Computed values

TM gives Ta(Nb) (site 1 of 3) in Nb5WC2N4 (Imm2) (on 1 of 10 sublattice sites) a DOS within ~0.4 eV of EF of 0.326 states/eV per atom.

HSE12 gives a neutral F vacancy in Ba2CuO2F2 (I4/mmm) (35-atom cell) a DOS within ~0.4 eV of EF of 0.069 states/eV per atom.

DFT (PBEsol) gives ZrS (P4/nmm) a DOS within ~0.4 eV of EF of 0.578 states/eV per atom.

r2SCAN meta-GGA gives Sb(Ni) in L12 Ni3Ge (4.17% Sb doping) a DOS within ~0.4 eV of EF of 0.616 states/eV per atom.

r2SCAN meta-GGA predicts that half-Heusler MnPtSn has a DOS within ~0.4 eV of EF of 0.522 states/eV per atom, a spin polarisation of the electronic states near the Fermi level of -15.98 %, a G_Hill of 31.63 GPa, a VRH-averaged elastic modulus E of 87.11 GPa, an elastic stiffness coefficient c11 of 154.1 GPa and an elastic stiffness coefficient c12 of 99.67 GPa.

rMS-RPBEl gives Hf(Au)^0 in Hf4AuSnN2 (P-6m2) (32-atom simulation cell) a DOS within ~0.4 eV of EF of 0.432 states/eV per atom.

v2-sregTM gives Ru(i)^0 in Ru5Al6 (C2/m) (33-atom simulation cell) a DOS within ~0.4 eV of EF of 0.723 states/eV per atom.

DFT (PBEsol) predicts that Ni(Pd) (site 1 of 3) in PtPd5Ag4 (P4/mmm) (on 1 of 20 sublattice sites) has a DOS within ~0.4 eV of EF of 0.934 states/eV per atom, a spin polarisation of the electronic states near the Fermi level of -4.87 % and a maximum spin magnetic moment on a single atom of 0.357 Bohr magnetons.